| compound | space group | case | method | remark | result |
|---|---|---|---|---|---|
| Cd6 O8 Ti1 | #225 | pressure: 6 GPa | MGGAC | - | hole effective mass (harmonic mean over directions) 0.862 m₀ |
| Br1 H3 Yb2 | #164 | - | r2SCAN | 4f levels left out | hole effective mass (harmonic mean over directions) 0.240 m₀; Hill shear modulus 38.15 GPa; polycrystalline Young's modulus (Hill) 92.60 GPa; elastic tensor component C11 113.5 GPa; elastic tensor component C12 35.84 GPa |